Simulation summary

Compound	Symmetry	System	Theory	Remark	Result
Nb4N5	I4/m	Na substituting for Nb, 6.25% Na	HSEsol	-	DOS within ~0.4 eV of EF 0.117 states/eV per atom
Sc₇Ge₂Te₂	Imm2	neutral native germanium interstitial (Geᵢ), 33 atoms per supercell	HSEsol	-	DOS within ~0.4 eV of EF 0.586 states/eV per atom
MoRuAl4	Cmmm	Cd substituting for Al (next to 9 Al, 2 Mo and 3 Ru), 1 in 24	DFT-r2SCAN	-	DOS within ~0.4 eV of EF 0.765 states/eV per atom
Nb₃TaC₃	Cmcm	-	MS0	-	DOS within ~0.4 eV of EF 0.437 states/eV per atom
MgGa₂Al₂	I4/mmm	neutral magnesium vacancy (V_Mg), 45 atoms per supercell	v2-sregTM	-	DOS within ~0.4 eV of EF 0.290 states/eV per atom
TaNb14Sn	P4/mmm	-	DFT-r2SCAN	-	DOS within ~0.4 eV of EF 1.092 states/eV per atom
TaWS₃Se	-	isolated sheet	vdW-DF3-opt1	-	DOS within ~0.4 eV of EF 0.416 states/eV per atom
IrRhNiAl₃	P3m1	-	DFT (LDA)	-	DOS within ~0.4 eV of EF 0.499 states/eV per atom
Y₂PdGa	P4/mmm	germanium-for-gallium substitution (Ge_Ga), 1-in-8 replacement	GAM	-	DOS within ~0.4 eV of EF 0.665 states/eV per atom
CaNbO₃	R3c	iron-for-calcium substitution (Fe_Ca), 1-in-6 replacement	DFT-r2SCAN	doubtful: the run may have ended in a false, metastable or unconverged electronic or spin state	DOS within ~0.4 eV of EF 0.340 states/eV per atom; near-EF spin polarization -31.66 %; total magnetic moment per cell 0.759 μB; largest on-site spin moment 3.154 μB
Hf₃B₂Bi	P6₃/mmc	-	TM	doubtful	DOS within ~0.4 eV of EF 0.412 states/eV per atom
TaPdNiTe₃	-	neutral palladium-on-nickel antisite defect (Pd_Ni) in a sheet, 36 atoms per supercell	DFT-HSE06	doubtful	DOS within ~0.4 eV of EF 0.242 states/eV per atom
Nb₂MoVS₈	Pmm2	-	DFT (LDA)	-	DOS within ~0.4 eV of EF 0.599 states/eV per atom; near-EF spin polarization -3.05 %; largest on-site spin moment 0.794 μB
FeNi₂	P-62m	cobalt-for-iron substitution (Co_Fe) (site 1 of 2), 1-in-9 replacement	HISS	doubtful: the cell isn't fully relaxed	DOS within ~0.4 eV of EF 0.257 states/eV per atom; near-EF spin polarization -17.58 %; total magnetic moment per cell 44.7 μB; largest on-site spin moment 3.376 μB
YSc₂Pd₄In	R-3m	gadolinium-for-yttrium substitution (Gd_Y), 1-in-4 replacement	PBEsol+SOC	-	DOS within ~0.4 eV of EF 0.599 states/eV per atom; total magnetic moment per cell 7.197 μB; largest on-site spin moment 6.780 μB; largest orbital moment magnitude on any atom 0.036 μB
ScNi2Ge3	I4/mmm	-	DFT-PBEsol	-	DOS within ~0.4 eV of EF 0.513 states/eV per atom; modulus of rigidity (Hill average) 53.09 GPa; E_Hill 139.7 GPa; elastic stiffness constant C11 204.0 GPa; elastic stiffness constant C12 45.45 GPa; elastic stiffness constant C13 111.0 GPa
RbEuS₂	R-3m	selenium-for-sulfur substitution (Se_S), 1-in-14 replacement	DFT-HSE06	-	DOS within ~0.4 eV of EF 0.028 states/eV per atom; near-EF spin polarization 98.23 %; total magnetic moment per cell 42 μB; largest on-site spin moment 6.151 μB
MgAg₃	C2/m	-	DFT-r2SCAN	-	DOS within ~0.4 eV of EF 0.252 states/eV per atom
ordered Hf₁.₅Zr₀.₅Au₂In	Amm2	-	r2SCAN+rVV10	-	DOS within ~0.4 eV of EF 0.520 states/eV per atom; E_mix (ref. Hf₂Au₂In and Zr₂Au₂In, both P42/mnm) -0.013 meV/atom
ε-FeSi-type nickel monosilicide	-	lithium-for-nickel substitution (Li_Ni), 1-in-16 replacement	DFT-r2SCAN	-	DOS within ~0.4 eV of EF 0.351 states/eV per atom
Y₂ScZn	P4mm	calcium-for-yttrium substitution (Ca_Y) (next to 1 Sc, 8 Y and 4 Zn), 1-in-16 replacement	HISS	-	DOS within ~0.4 eV of EF 0.801 states/eV per atom
ordered TaW₀.₅Mo₀.₅Se₄	P3m1	niobium-for-tantalum substitution (Nb_Ta) (site 2 of 2), 1-in-6 replacement	rVV10	-	DOS within ~0.4 eV of EF 0.387 states/eV per atom
Ta₆Nb₅	C2/m	neutral tantalum vacancy (V_Ta) (site 3 of 3), 33 atoms per supercell	vdW-DF3-opt2	-	DOS within ~0.4 eV of EF 1.329 states/eV per atom
CrNi₇	P4/mmm	-	DFT-r2SCAN	-	DOS within ~0.4 eV of EF 1.318 states/eV per atom; near-EF spin polarization -20.28 %; largest on-site spin moment 2.336 μB
La3Pt4Ga4	C2/m	Au substituting for Pt (6-fold site), 1 in 12	HISS	-	DOS within ~0.4 eV of EF 0.392 states/eV per atom
Sc₈Ir₂Cu₃AuIn₂	Pm	-	DFT-PBEsol	-	DOS within ~0.4 eV of EF 0.648 states/eV per atom; maximum zone-centre vibrational frequency of the computational cell 265.8 cm⁻¹; E_mix (ref. Sc₄IrCu₂In and Sc₄IrAu₂In, both R-3m) 0.694 meV/atom
LaPdGa	P31m	-	HSE12s	-	DOS within ~0.4 eV of EF 0.525 states/eV per atom
ordered IrIn₀.₅Ga₀.₅	P4/mmm	thallium-for-gallium substitution (Tl_Ga), 1-in-8 replacement	DFT-HSE06	-	DOS within ~0.4 eV of EF 0.247 states/eV per atom
La₂ScPd₄Si₃	P-4m2	-	HISS	-	DOS within ~0.4 eV of EF 0.459 states/eV per atom
Pd₆Sb₂P	P31m	neutral palladium vacancy (V_Pd) (12-fold site), 27 atoms per supercell	OFR2	-	DOS within ~0.4 eV of EF 0.533 states/eV per atom
tungsten mononitride	I4₁md	-	optB88-vdW	-	DOS within ~0.4 eV of EF 0.419 states/eV per atom
Sr2Rh2Ga3	C2/m	-	HISS	-	DOS within ~0.4 eV of EF 0.326 states/eV per atom